DFT results

Q: What does LAK on r²SCAN geometries give for an H atom (of a hydroxyl; nearest O at 0.989 and 1.72 Å; its O has Ga at 1.91 Å (which has 4 O), Zn at 2.19 Å (4 O), In at 2.37 Å (6 O)) at interstitial H (charge +1; as a hydroxyl; nearest metals Ga at 2.3 Å, Zn at 2.3 Å, Ga at 2.4 Å, Ga at 2.5 Å and In at 2.8 Å) in In-Ga-Zn oxide (amorphous, 1:4:1 metal atomic ratio) (remark: such values missed their lab check, which had only other elements; a learned potential made the glass)?
A: The NQCC C_Q for ²H is 0.213 MHz and the η (EFG) is 0.04.

Task: estimate the r²SCAN result for a Ga atom (bonded to 4 O and 1 H; to 5 O without the defect; 1.81 Å from the defect) at an O vacancy holding one H (charge +1; as H on metal; the missing O was bonded to 3 Ga; nearest metals Ga at 1.7 Å, Ga at 1.9 Å, Ga at 2.3 Å, Ga at 3.0 Å and Ga at 3.7 Å) in amorphous Ga$_2$O$_3$ (a-Ga$_2$O$_3$) (remark: such values missed their lab check; a learned potential made the glass).
Answer: ⁷¹Ga C_Q -15.2 MHz and η (EFG) 0.85

Q: What does PBE0-D3(BJ)//ωB97X-D3(BJ) give for the product complex of the gas-phase silylation Cu(dmap)2 + SiHCl3 → Cu(SiCl3)(dmap) + Hdmap (doublet; Hdmap: 1-dimethylamino-2-propanol, dmap: 1-dimethylamino-2-propoxide) (remark: not checked against measurements)?
A: The enthalpy relative to the separated reactants at 298 K is -41.6 kJ mol⁻¹.

Task: estimate the HSE result for Ti on Hf's site next to interstitial F in monoclinic HfO2 [P21/c] (charge -2, spin 1/2, about C1 symmetry, nucleus: Hf with 7 O at 2.04 to 2.25 Å, 3.47 Å from the atom with the most spin).
Answer: N↑ − N↓ in the atom's Voronoi cell 0.001 electrons and atomic d spin population ρ$_d$ (PAW sphere) 0.001 electrons

Task: estimate the r²SCAN molecular dynamics result for the recoil ejection of O from the surface of initially bare cubic TaN(100), then modified (added O: 5.2 per nm²) (single recoil event of 8.864 eV, outermost O knocked outward at 0° to the surface normal, 2 O-Ta bonds to the substrate, 0.77 nm² supercell at 0 K).
Answer: change in potential energy ΔU at t = 5.39 fs 1.81 eV, change in potential energy ΔU at t = 11.87 fs 4.57 eV, change in potential energy ΔU at t = 20.43 fs 6.09 eV, change in potential energy ΔU at t = 29.12 fs 6.79 eV, change in potential energy ΔU at t = 41.64 fs 7.32 eV and change in potential energy ΔU at t = 58.81 fs 7.62 eV

Q: What does r²SCAN give for Ru [P63/mmc] (in shear on (10-11) along [-12-10], other stresses relaxed)?
A: The frequency of the softest non-translational phonon mode in a small supercell under 10.5% shear strain (negative values denote imaginary modes) is 1.32 THz.

Q: What does r²SCAN give for an O atom (bonded to 3 In; 1.97 Å from the defect) at interstitial H (charge -1; as a hydroxyl; nearest metals Ga at 2.4 Å, Ga at 2.4 Å, In at 3.0 Å, In at 3.0 Å and Zn at 3.3 Å) in In-Ga-Zn oxide (amorphous, 3:1:1 metal atomic ratio) (remark: such values missed their lab check; a learned potential made the glass; metals trap two of the electrons, and in HSE06 such forms are almost never as stable as charge +1; includes a lasting rearrangement of the glass)?
A: The ¹⁷O quadrupole coupling constant (C_Q) is 4.17 MHz and the η (EFG) is 0.40.

Q: What does r²SCAN ΔSCF on HSE06 geometries give for an N atom (bonded to 1 H at 1.02 Å, 1 Si at 1.71 Å and 1 Ga at 1.89 Å; 3.9 Å from the defect's centre; 1.2 Å into the amorphous Si3N4 from the interface at the metal face (0001) of Al0.25Ga0.75N) at interstitial H (charge -1; 0.9 Å into the amorphous Si3N4 from the interface at the metal face (0001) of Al0.25Ga0.75N) in a stack of Si3N4 on the polar faces of Al0.25Ga0.75N (remark: atoms' shifts narrowly missed their lab check; one small model of the interface; a bond of the stack has broken; includes this model's interface dipole)?
A: The ΔE$_B$(N 1s) with respect to the mean E$_B$ inside the Al$_{0.25}$Ga$_{0.75}$N without the defect is -1.21 eV.

Task: estimate the r²SCAN ΔSCF result for a Ti atom (bonded to 5 N at 2.05 to 2.16 Å; 2.2 Å from the defect's centre; 4.3 Å into the electrode from the electrode's other outer plane) at an N vacancy (4.3 Å into the electrode from the electrode's outer plane) in a stack of amorphous Al$_2$O$_3$ film with TiN(001) top and bottom electrodes and 5.2 × 10¹⁴ cm⁻² of extra oxygen (remark: atoms' shifts narrowly missed their lab check; one small model of the interface; the stack has a lower, rebuilt form).
Answer: Fermi-level-referenced Ti 2p3/2 binding energy (calibrated with one measured line) 454.76 eV and Ti 2p core-level shift relative to the mean binding energy inside the defect-free electrode -0.28 eV

Q: What does rev-vdW-DF2 give for the reaction Al(N(CH3)2)2(Cp)* → Al(N(CH3)2)(Cp)* + N(CH3)2* on Al/Cu-terminated η2-CuAl(001) (axes b < c < a) (remark: this method missed its lab check)?
A: The transition-state energy relative to the gas-phase reactant is -2.44 eV.

Task: estimate the GGA-PBEsol result for the Cr interstitial ($\mathrm{Cr_{i}}$) in alpha-quartz germanium(IV) oxide [P3$_1$21] (at the energy minimum of the migration path) (remark: a rival form or path lies close; the supercell may bias an open shell's anisotropy; not checked against measurements).
Answer: lowest principal value of the defect elastic dipole, q = +3, Fermi energy at the valence-band maximum (expansion positive) -2.3 eV, intermediate principal double-force moment of the defect (elastic dipole, positive = expansive), charge +3, Fermi level at the top of the valence band -0.3 eV and P$_1$ in the +3 charge state for E$_F$ = E$_v$ (elastic dipole principal values ordered P$_1$ ≥ P$_2$ ≥ P$_3$, positive for dilatation of the crystal) 2.0 eV

Task: estimate the ωB97M-V//ωB97X-D3(BJ) result for the gas-phase protolysis Pt(MeCp)(CH3)(OH)2 + H2O → Pt(MeCp)(OH)3 + CH4 (remark: this method missed its lab check on transition metals' reaction enthalpies).
Answer: heat of reaction ΔH at 298 K 28.5 kJ mol⁻¹, free enthalpy of reaction Δ$_r$G at 100 °C and 1 bar 35.7 kJ mol⁻¹, free enthalpy of reaction Δ$_r$G at 200 °C and 1 bar 37.7 kJ mol⁻¹, free enthalpy of reaction Δ$_r$G at 300 °C and 1 bar 39.8 kJ mol⁻¹ and free enthalpy of reaction Δ$_r$G at 400 °C and 1 bar 41.9 kJ mol⁻¹

Q: What does r²SCAN+rVV10//rev-vdW-DF2 give for the reaction Al(CH3CH(CH2)CH3)(acac)* → Al(CH3CH(CH2)CH3)* + acac* on Al-terminated NiAl(100) (acac: acetylacetonate) (remark: the same calculation in rev-vdW-DF2 missed its lab check)?
A: The activation energy (E$_a$) relative to the adsorbed reactant state is 1.10 eV.

Q: What does RPBE on rescaled r²SCAN geometries give for interstitial Cl diffusion in niobium subnitride (Nb$_2$N) [P$\bar{3}$1m] (host N pushed off its site and replaced by Cl in the relaxed initial state) (remark: not checked against measurements; the lowest interstitial has a host atom off its site, which may take a high barrier to reach; in the undisturbed crystal it would dissolve less, bind to vacancies more strongly and perhaps move faster; the small cell strains the saddle, raising its energy; reaching this path from the most stable site may cost more)?
A: The diffusion barrier in the (001) plane without zero-point correction is 1.00 eV and the diffusion barrier in the (001) plane with r2SCAN zero-point correction is 0.98 eV.

Task: estimate the r²SCAN result for an ordered alloy with Mn on 1 of 8 In sites in InP [F-43m] (neutral In7MnP8 cell of symmetry F-43m, in tension along [111], other stresses relaxed).
Answer: d(Mn–P) of the most stretched bond at tensile strain ε = 12.5% 2.654 Å, d(Mn–P) of the most stretched bond at tensile strain ε = 15% 2.740 Å, d(Mn–P) of the most stretched bond at tensile strain ε = 17.5% 2.864 Å, d(Mn–P) of the most stretched bond at tensile strain ε = 20% 2.996 Å and d(Mn–P) of the most stretched bond at tensile strain ε = 22.5% 3.295 Å

Q: What does HISS give for Pt replacing Al (PtAl) in wurtzite aluminium nitride (spin-polarized, total moment 1 μB at charge state -2 and 0 μB at charge state -3) (remark: such values missed their lab check)?
A: The classical (Franck-Condon) emission energy for radiative electron capture at charge -2 is 0.65 eV, the vertical absorption energy for exciting an electron from the defect at charge -3 to the conduction band is 2.79 eV, the E$_{em}$^vert (h⁺ capture, initial q = -3) is 3.83 eV and the E$_{opt}$ (vertical), hole photoionization to the valence band from charge -2 is 5.97 eV.

Q: What does r²SCAN+rVV10 give for a surface Si atom (bonded to 3 N, and to O of the adsorbate; 1.8 Å below the adsorbate-free surface's top heavy atom) beside the adsorbed product of the step NH2* + HCOOH → O2CH* + NH3 on NH$_2$- and NH-covered beta-phase Si$_3$N$_4$(10$\bar{1}$0) (4.5 and 4.5 per nm², respectively) (adsorption density 0.76 nm⁻²) (remark: the product may have lower forms)?
A: The r(Si-N) is 1.71 Å and the Si–O(ads) bond length is 1.69 Å.

Q: What does r²SCAN+rVV10//rev-vdW-DF2 give for CHOH adsorbed on Mo(110) precovered with 2.9 (CH3)3CN per nm² (1.75 nm² cell) (remark: the same calculation in rev-vdW-DF2 missed its lab check on clean surfaces; an adsorbed state may be short-lived; the clean surface's cell may differ in width)?
A: The ΔΔE_ads vs. clean surface (positive = weaker binding) is 0.22 eV.

Q: What does LAK on r²SCAN geometries give for a Ga atom (neighbours O at 1.85, 1.86 and 1.88 Å; H at 1.55 Å; nearest metal Ga at 2.75 Å; 1.55 Å from the defect) at interstitial H (charge -1; as H on metal; nearest metals Ga at 1.5 Å, Ga at 2.5 Å, Ga at 2.8 Å, Ga at 2.9 Å and Ga at 2.9 Å) in amorphous Ga-Zn-O with Ga:Zn = 5:1 (remark: such values missed their lab check; a learned potential made the glass; usually not the lowest form at this charge; includes a lasting rearrangement of the glass)?
A: The ⁷¹Ga C_Q is 21.1 MHz and the η (EFG) is 0.88.

Q: What does HSE06 on r²SCAN geometries give for a Ga atom (bonded to 4 O; 3.89 Å from the defect) at interstitial H (charge +1; as a hydroxyl; nearest metals Ga at 2.3 Å, In at 2.6 Å, In at 2.6 Å, Ga at 2.7 Å and Ga at 2.7 Å) in amorphous In-Ga-O with In:Ga = 1:2 (remark: such values missed their lab check; a learned potential made the glass)?
A: The ⁷¹Ga C_Q is 18.0 MHz.

Task: estimate the harmonic transition-state theory on rev-vdW-DF2 result for the loss of one H atom from adsorbed Ru(C$_2$H$_5$)Cl(CO)$_3$ to the Al/Ru-terminated RuAl(110) surface, leaving Ru(C$_2$H$_4$)Cl(CO)$_3$* and H* (remark: this method missed its lab check on barriers; a ligand is bound by another atom than usual).
Answer: log10 of the forward rate constant in s⁻¹ at 200 °C -1.4, log10 of the forward rate constant in s⁻¹ at 300 °C 0.9, log10 of the forward rate constant in s⁻¹ at 400 °C 2.6 and log10(k$_{rev}$/s⁻¹) at 300 °C, per site at unit coverages -2.8

Task: estimate the HSE06 ΔSCF on r²SCAN+rVV10 geometries result for a C atom (in a molecule with no bond to the surface; bonded to 3 H and Si; one of 3 alike) of intact adsorbed SiMe3(NMe2) on α-cristobalite SiO$_2$(101) surface with 4.9 single silanol groups per nm² (adsorption density 0.61 nm⁻²) (remark: not checked against measurements).
Answer: C 1s core-electron binding energy (CEBE) relative to that of C with 3 H and one Si as bonded neighbours in the free Me3SiNMe2 molecule 0.00 eV

Task: estimate the ωB97M-V/SMD//B3LYP-D4 result for NH$_2$O⁻-induced Si–Si cleavage of SiH(SiH$_3$)F-SiH$_3$ in water (cluster model for Si) (microsolvated by 3 extra waters, 1 mol/L etchant, associative route) (remark: this method missed its lab check; the change with temperature is unreliable).
Answer: ΔG‡ at 80 °C (maximum rise in G from the reactants or any prior minimum) 53.4 kJ mol⁻¹ and log10 of the per-bond transition state theory rate in s⁻¹ at 80 °C in 1 M etchant 5.0

Task: estimate the r²SCAN+rVV10 result for the reaction P-O + CH3OH → P-OCH3 + H-O of one molecule with one P-O bond in glassy phosphosilicate network of composition Si$_{32}$P$_4$O$_{74}$ with 0.125 P atoms per Si (for cleavage of one typical 1.56 Å bond between the P under attack (bound to 4 O) and the departing O (bound to 1 P and 1 Si, bond angle 124°)) (remark: the glass is a bond-switching model).
Answer: calculated HOMO–LUMO gap at Γ of the initial molecule-free cell 5.94 eV and calculated HOMO–LUMO gap of the reactant-complex cell at Γ 4.96 eV

Q: What does r²SCAN give for an O vacancy with added F near the interface of nitrided SiO2 on the polar faces of 4H-SiC (0.9 Å from interface 1 on the nitrided amorphous SiO$_2$ side, Si face (0001) of 4H-SiC) (remark: one site in one model; shallow levels aren't counted)?
A: The stable charge state at the VBM of 4H-SiC is 1 e and the q(E$_F$ = E$_C$), 4H-SiC is -1 e.

Task: estimate the r²SCAN result for an added carbon atom in amorphous Ru$_{70}$Ta$_{30}$ (in one cell, at the highest saddle of the easiest endless path, with nearby atoms Ru 1.97, Ru 2.05, Ru 2.08, Ta 2.13, Ru 2.15, Ru 2.36 Å away, without zero-point energy) (remark: not checked against measurements; for H in metallic glasses such barriers are mostly above the measured ones; a learned potential made the glass).
Answer: permeation activation energy per atom relative to diamond 1.22 eV and diffusivity activation energy (E$_a$) 1.13 eV

Q: What does ωB97X-D3(BJ) give for the transition state for the gas-phase ligand-exchange reaction ReF$_6$ + Al(CH$_3$)$_2$Cl → ReClF$_5$ + Al(CH$_3$)$_2$F (doublet (S = 1/2) path, step 2 of 2)?
A: The imaginary frequency magnitude is 107 cm⁻¹, the q$_{Hirshfeld}$ (first reactant fragment) is -0.12 e and the integrated spin density on the atoms of reactant 1 is 0.96.

Task: estimate the HSE06 ΔSCF on r²SCAN geometries result for a Zn atom (neighbours O at 1.96, 1.96 and 1.97 Å; H at 1.62 Å; nearest metal Ga at 2.91 Å; 1.62 Å from the defect) at an O vacancy holding two H (charge 0; as two H on metals; the missing O was bonded to 1 In and 2 Zn; nearest metals Zn at 2.0 Å, In at 2.0 Å, Zn at 2.3 Å, In at 3.2 Å and Ga at 3.5 Å) in amorphous In-Ga-Zn oxide (In:Ga:Zn = 3:1:2) (remark: not checked against measurements; a learned potential made the glass).
Answer: E$_B$(Zn 2p) − ⟨E$_B$(Zn 2p, defect-free film)⟩ -0.05 eV

Q: What does TASK on r²SCAN+rVV10 geometries give for a ferroelectric o-phase (Pca21) ZrO$_2$ (001) layer between two grounded Nb (110) contacts (single-domain ferroelectric 8 cation planes thick, misfit taken up by straining bcc Nb, abrupt interfaces, taking P = 0 for cubic fluorite) (remark: not checked against measurements)?
A: The normal component of the electric field within the film (negative if directed against the polarisation) is -1.6 MV/cm.

Task: estimate the PBEsol ΔSCF on r²SCAN+rVV10 geometries result for a surface Ti atom (bonded to 2 F and 4 O, and to O of the adsorbate; 1.5 Å below the adsorbate-free surface's top heavy atom) beside intact adsorbed acetic acid on fluorine-terminated anatase TiO$_2$(101) with 5.2 terminal and 5.2 bridging F atoms per square nanometre (adsorption density 0.86 nm⁻²) (remark: its lab check passed, but had no case like this; its calibration, in a metal, may not carry over; functionals disagree widely; less sure for a transition metal in a compound).
Answer: binding energy E$_b$ of the titanium 2p3/2 level with respect to the vacuum level of the surface without adsorbates (calibrated to one measured line) 465.34 eV

Q: What does ωB97M-V//ωB97X-D3(BJ) give for the gas-phase ligand-exchange reaction NiCl$_2$ + SiH$_2$Cl$_2$ → NiHCl + SiHCl$_3$ (remark: not checked against measurements)?
A: The enthalpy of the activated complex at 298 K relative to the separated-reactant asymptote (triplet route, elementary step 2 of 2) is 32.5 kJ mol⁻¹.

Task: estimate the ωB97X-D3(BJ) result for the TS for the gas-phase reaction RuOF$_4$ + (CH$_3$)$_3$CNH$_2$ → RuO((CH$_3$)$_3$CNH)F$_3$ + HF, a protolysis (along the singlet reaction coordinate).
Answer: distance between the Ru and F atoms of the bond being broken 2.24 Å, bond order (Mayer) of the Ru–F bond undergoing cleavage 0.41, distance between the H and N atoms of the bond being broken 1.29 Å, bond order (Mayer) of the H–N bond undergoing cleavage 0.41, r(Ru–N) for the bond being formed 2.00 Å and BO_Mayer(Ru–N) of the forming bond 0.83